formula & case & theory & remark & lg(k$_{rev}$/s⁻¹) at 300 °C, site-normalised, unit coverages & common logarithm of the reaction probability per surface collision from the gas phase at 300 °C, layer blocking not included \\
\hline
reaction H2* → 2 H* on Ru(0001) precovered with 1.9 dmbd per nm² & 1.59 nm² cell, dmbd: 2,3-dimethylbutadiene & harmonic transition-state theory on r2SCAN+rVV10//rev-vdW-DF2 & the same calculation in rev-vdW-DF2 missed its lab check on clean surfaces' barriers & 6.1 & 0.0 \\